Formula	Case	Functional	Remark	Result
H-terminated Si0.5Ge0.5(100)-(2×1) surface with one H per dimer atom	etch step (*Ge)SiH3 + H(g) → *Ge• + SiH4(g) (H• breaking the last Si-Ge back bond, from the Si side; once the site has reacted with 2 H2), one Si at the site coordinated before the step to H at 1.48, 1.48 and 1.49 Å and Ge at 2.39 Å, 1.22 nm² simulation cell	RPBE//r²SCAN+rVV10	r2SCAN+rVV10 missed its lab check on barriers; its electronic state is in doubt; no saddle was found; one random arrangement of the alloy; semilocal DFT tends to lower or remove radicals' barriers	overall barrier including desorption (largest rise from any state to a later one) 0.00 eV
(-111) surface of hydroxylated monoclinic HfO2, 2.3 bridging and 2.3 terminal OH/nm²	etch step *Hf + *OH + HCl(g) → *Hf-Cl + H2O(g) (HCl turning OH into H2O), 1.31 nm² supercell	HSE06-D3(BJ)//r²SCAN+rVV10	not checked against measurements; a barrierless path may exist; a better way to the gas may need less; a lower path may exist; other bonds change too	overall barrier including desorption (largest rise from any state to a later one) 2.95 eV
inward diffusion of O at the Si-terminated MnP-type RhSi(011) surface	axes b < a < c, 1.3 O atoms/nm², from its most stable site up to 2.15 Å deep to that 2.15 to 4.3 Å deep	r²SCAN+rVV10 on rescaled rev-vdW-DF2 geometries	not checked against measurements	effective barrier for the overall process, ZPE not included 0.39 eV
Si(100)-(2×1), with one F on each dimer atom	etch step (*Si)2(*SiF)SiF → the surface without it + SiF2(g) (SiF2 leaving, with its neighbour's F), 1.18 nm² cell	r²SCAN+rVV10	this method missed its lab check on barriers; for the first to leave a perfect terrace; other bonds change too; the products lie above the transition state; the saddle covers only part of the step	overall barrier including desorption (largest rise from any state to a later one) 4.92 eV
α-quartz SiO2(0001) with a silanol number of 9.7 OH/nm² (all geminal)	etch step (*O)SiF3 + NH3(g) → *OH + SiF3(NH2)(g) (NH3 breaking the last Si-O back bond; once the site has reacted with 1 HF), cell area 1.44 nm²	HSE06-D3(BJ)//r²SCAN+rVV10 with a CCSD(T) cluster correction	r2SCAN+rVV10 missed its lab check on barriers; a better way to the gas may need less; a higher saddle may lie on the way	overall energy barrier (largest increase from any state to a subsequent one, including desorption) 1.64 eV
inward transport of atomic nitrogen at the silicon-terminated (112) facet of MoSi2 in its tetragonal form	4.8 at./nm² of adsorbed N (4 per simulation cell), surface-to-subsurface migration of the weakest-bound atom between its most stable sites, final depth up to 2.15 Å, others as surface spectators	RPBE on rescaled rev-vdW-DF2 geometries	not checked against measurements	effective barrier for the overall process, ZPE not included 2.09 eV
H out-diffusion at the Ru(0001) surface	most weakly bound atom of a 10.5 atoms/nm² H adlayer (6 per cell), the rest remaining adsorbed, from its most stable site at a depth of 2.15–4.3 Å to its most stable subsurface site within 2.15 Å of the surface	BEEF-vdW on rescaled rev-vdW-DF2 geometries	not checked against measurements	effective barrier for the overall process, ZPE not included 0.63 eV
C out-diffusion at the Rh(110) surface	1.6 C/nm², most stable site at 2.15–4.3 Å depth → most stable site at depth ≤ 2.15 Å	rev-vdW-DF2	-	effective barrier for the overall process, ZPE not included 1.58 eV; barrier zero-point correction ΔZPE -0.01 eV; pre-exponential factor at 300 °C 7.5e+12 s⁻¹